DFT-HSE06 gives the (010) face of MoWGeSi3 in No. 63 (4.0 Å slab) a DOS near E_F (about ±0.2 eV) of 0.663 states/eV per atom.
SOGGA predicts that the (10-11) face of Ni6HfSi6 in No. 191 (7.4 Å slab) has a DOS near E_F (about ±0.2 eV) of 0.668 states/eV per atom.
DFT (LDA) predicts that the (010) face of NiHf2Ge2 in No. 12 (5.9 Å slab) has a DOS near E_F (about ±0.2 eV) of 0.840 states/eV per atom.
DFT-PBEsol predicts that the (110) face of MoNb4 in No. 87 (15.4 Å slab) has a DOS near E_F (about ±0.2 eV) of 1.040 states/eV per atom.
DFT-r2SCAN gives the (11-20) surface of ScZrP2 in R-3m (5.5 Å film) a DOS near E_F (about ±0.2 eV) of 0.356 states/eV per atom.
DFT-PBEsol gives the (110) surface of VPdAu in I4mm (5.8 Å film) a DOS near E_F (about ±0.2 eV) of 0.897 states/eV per atom.
DFT-HSE06 predicts that the (110) face of Al5Pt4Rh in No. 83 (14.3 Å slab) has a DOS near E_F (about ±0.2 eV) of 0.340 states/eV per atom.
HISS predicts that the (101) face of ZnCo4 in No. 87 (8.9 Å slab) (remark: doubtful: the cells may be in different spin or electronic states, so their differences needn't come from the stated change) has a DOS near E_F (about ±0.2 eV) of 0.143 states/eV per atom, a spin polarization near the Fermi level of 85.22 % and a largest atomic spin magnetic moment of 2.183 Bohr magnetons.
DFT-r2SCAN gives the (100) face of Cu5Rh2 in No. 15 (11.4 Å slab) a DOS near E_F (about ±0.2 eV) of 1.028 states/eV per atom.
DFT (LDA) gives the (010) face of In5ZnPd6 in No. 12 (13.7 Å slab) (remark: doubtful: the k-mesh, or the interpolation on it, may be too coarse) a DOS near E_F (about ±0.2 eV) of 0.406 states/eV per atom.
r2SCAN+rVV10 gives the (110) face of ZnCuNiRh in No. 216 (4.1 Å slab) a DOS near E_F (about ±0.2 eV) of 0.797 states/eV per atom, a spin polarization near the Fermi level of -53.03 % and a largest atomic spin magnetic moment of 0.716 Bohr magnetons.
DFT-HSE06 gives SmAgPb in P63mc (remark: doubtful) a DOS near E_F (about ±0.2 eV) of 1.373 states/eV per atom.